r²SCAN+rVV10 run on wurtzite Al0.67Sc0.33N(0001) film sandwiched between Ti-terminated TiN(111) electrodes under short-circuit conditions, 8 cation planes thick, ordered alloy with zigzag chains of the rarer cation, rock-salt TiN strained to fit the film, single domain, with Y in place of all the outermost cations at its top interface, polarized away from the top interface, at the interface that the polarization points toward (remark: not checked against measurements; the electrode is strained by up to 5.6%) finished: areal density of contacts between scandium in the film and titanium in the electrode = 25.3 per nm², minimum d(Sc–Ti) across the interface (film Sc, electrode Ti) = 2.78 Å, average Sc(film)–Ti(electrode) contact distance = 3.69 Å, areal density of contacts between aluminum in the film and titanium in the electrode = 21.7 per nm², minimum d(Al–Ti) across the interface (film Al, electrode Ti) = 3.01 Å, average Al(film)–Ti(electrode) contact distance = 3.03 Å